Task: estimate the r²SCAN+rVV10 result for the etch step (*N)2SiF2 + FNO(g) → (*N)SiF3 + *N(NO) (FNO breaking the Si-N back bond; once the site has reacted with 1 HF; the site also has a dative bond to *NH2) on β-Si3N4(0001) surface with 6.0 F atoms and 6.0 NH groups per nm² (1.50 nm² cell) (remark: not checked against measurements).
Answer: energy change on adsorption of the intact reactant (negative if bound) -0.34 eV and energy change on forming the product from the separated reactants 0.09 eV

Q: What does transition-state theory on RPBE//r²SCAN+rVV10 give for the reaction AsH* → As* + H* (decomposition of an adsorbed fragment; the group's H moves to a surface Si atom that is two bonds from its site) bridging the two atoms of one dimer (Si and Si) on otherwise clean pseudomorphic Si0.5Ge0.5(001)-2×1 on Si (−2.0% in-plane strain) (2.36 nm² cell) (remark: r2SCAN+rVV10 missed its lab check on barriers; one random arrangement of the alloy)?
A: The log₁₀ of the first-order rate constant for barrier crossing at 400 °C, in s⁻¹ is 9.0, the log₁₀ of the first-order rate constant for barrier crossing at 600 °C, in s⁻¹ is 9.9, the log₁₀ of the first-order rate constant for barrier crossing at 800 °C, in s⁻¹ is 10.4 and the log₁₀ of the first-order rate constant for barrier crossing at 1000 °C, in s⁻¹ is 10.8.

Task: estimate the r²SCAN+rVV10 with HSE06 band edges result for an erbium-on-antimony substitution (ErSb) in stibnite Sb2S3 (Pnma) (on the 4c site with 5 S neighbours at a mean 2.70 Å, with the pure elements as reservoirs) (remark: a lower state may be missing; the guest's 4f shell is frozen; not checked against measurements).
Answer: formation energy for E_F in the middle of the band gap -4.79 eV and q minimizing the formation energy E_f(q) at E_F = E_g/2 above the VBM 0.00 e

Task: estimate the DFT-LDA result for wurtzite ZnO with Sc on 12.5% of the cation sites and compensating vacancies on 6.25% of the cation sites (stress-free, one quasi-random Zn39Sc6O48 cell, single domain) (remark: the same calculation in r2SCAN+rVV10 missed its lab check).
Answer: piezoelectric strain constant d33 20.4 pm/V, piezoelectric strain constant d31 -8.2 pm/V, piezoelectric strain constant d15 -10.7 pm/V and d33,f of a substrate-clamped film along the c axis 10.17 pm/V

Task: estimate the r²SCAN+rVV10 result for arsenic atom replacing tin in a free-standing 1T-SnSe2 monolayer (remark: not checked against measurements).
Answer: E_f^0 referenced to solid arsenic and α-tin 1.66 eV

Task: estimate the PBEsol on HSE06 geometries result for the sulfur–carbon complex (SO–CSi) in α-quartz SiO2 (charge -1, spin 1/2, about C1 symmetry, nucleus: Si with 4 O at 1.61 to 1.63 Å, 2.62 Å from the atom with the most spin) (remark: a lower, rearranged state exists).
Answer: Voronoi spin population of the atom 0.007 electrons

Q: What does G0W0@ωB97X-D3(BJ)//ωB97X-D3(BJ) give for gaseous ZnEt2(NCMe) (name: (acetonitrile)diethylzinc) (remark: not checked against measurements)?
A: The vertical ionization energy from occupied level 14 (counted from the HOMO, degenerate levels as one) is 15.4 eV, the vertical ionization energy from occupied level 15 (counted from the HOMO, degenerate levels as one) is 15.7 eV, the vertical ionization energy from occupied level 16 (counted from the HOMO, degenerate levels as one) is 16.7 eV, the vertical ionization energy from occupied level 17 (counted from the HOMO, degenerate levels as one) is 18.1 eV, the vertical ionization energy from occupied level 18 (counted from the HOMO, degenerate levels as one) is 19.0 eV and the vertical ionization energy from occupied level 19 (counted from the HOMO, degenerate levels as one) is 19.2 eV.

Task: estimate the r²SCAN-D4/SMD//B3LYP-D4 result for the aqueous cleavage of the Al-N bond of Al(OH)2(H2O)-NHAl(OH)2(H2O) (a cluster model of AlN) by H3PO4 (3 further explicit waters, etchant at 1 mol/L, a path on which the metal first binds the new group) (remark: this method missed its lab check; includes the metal's uptake of water; the metal may hold too few waters; forms with a further bridge, which can be much lower, were left out).
Answer: ΔG of the reactant complex vs. separated reactants (25 °C) -38.6 kJ/mol, relative Gibbs energy of TS1 (Al-O formation, 25 °C, separated reactants taken as zero) -19.3 kJ/mol and ΔG of the product complex vs. separated reactants (25 °C) -121.3 kJ/mol

Q: What does ωB97X-D3(BJ) give for the product complex for the gas-phase abstraction reaction VOCl3 + SiCl3 → VOCl2 + SiCl4 (doublet)?
A: The ΔS(298 K, 1 bar) relative to separated reactants is -156.4 J/(mol K), the V···Cl separation in the additional bonding contact between the reactants is 2.45 angstrom, the V-Cl Mayer bond order (extra bond between the reactants) is 0.42, the net charge of the first reactant fragment from Hirshfeld population analysis is -0.33 e and the α minus β electron population on the first reactant's atoms is 0.98.

Q: What does PBE0-D3(BJ) on r²SCAN+rVV10 geometries give for the reaction Sn-O + CH3OH → Sn-OCH3 + H-O of one molecule with one Sn-O bond in amorphous SnO2 (lowest found in a search over such bonds) (remark: barely checked against measurements; a learned potential made the glass; probably about 0.2 eV too low, to judge by coupled cluster on molecules; the search is unsure in glasses with a metal; the molecule may have easier ways to react; the attacked bond doesn't fully break)?
A: The transition-state energy relative to the gas-phase molecule and pristine glass is 1.22 eV.

Q: What does HSE give for an iron-on-silicon substitution (FeSi) in β-SiC (3C polytype, charge +2, spin 1, about Td symmetry, nucleus: Si with 4 C at 1.88 to 1.89 Å, 5.34 Å from the atom with the most spin, mean of 12 alike) (remark: may be spin-contaminated; the isotropic part lacks core polarization)?
A: The ²⁹Si A-tensor principal component of least magnitude is -1.11 MHz, the ²⁹Si hyperfine parameter A_2 (principal values ordered by magnitude) is -1.13 MHz and the ²⁹Si HF tensor principal value A_ii (largest in magnitude) is -1.50 MHz.

Q: What does r²SCAN-D4//ωB97X-D3(BJ) give for the gas-phase protolysis Hf(N(CH3)2)3Cp + HCl → Hf(N(CH3)2)2CpCl + HN(CH3)2 (remark: the same calculation in ωB97M-V missed its lab check on transition metals' reaction enthalpies)?
A: The enthalpy change from reactants to products at 298 K is -116.5 kJ/mol.

Q: What does CCSD(T)//PBE0-D3(BJ) give for the gas-phase reaction BMe2(OAc) → BMe2 + OAc (remark: not checked against measurements; the program warned about an electronic state)?
A: The ΔH_diss(298 K) of the bond is 563.3 kJ/mol.

Task: estimate the r²SCAN+rVV10 result for interstitial Nb inside the layer in free-standing monolayer 2H-WSe2 (remark: the same atoms are lower as another defect; not checked against measurements).
Answer: neutral-state formation energy with body-centred cubic niobium as the reference phase 4.58 eV

Q: What does HSE06 on r²SCAN geometries give for a Ga atom (bonded to 4 O; 3.92 Å from the defect) at an O vacancy holding two H (charge 0; as two H on metals; the missing O was bonded to 2 In and 2 Ga; nearest metals Ga at 2.2 Å, Ga at 2.2 Å, In at 2.3 Å, In at 2.8 Å and In at 3.4 Å) in a-InGaO (In:Ga = 1:1) (remark: such values missed their lab check; a learned potential made the glass)?
A: The ⁷¹Ga quadrupole coupling constant (C_Q) is 24.1 MHz.

Q: What does PBEsol on r²SCAN geometries give for gallium at an interstitial site (Ga_i) in zirconium boride ZrB2 (P6/mmm) (remark: not checked against measurements; may not be converged with the cell's size; it pushes an atom of B off its site)?
A: The solution energy of Ga relative to bulk Ga is 7.94 eV.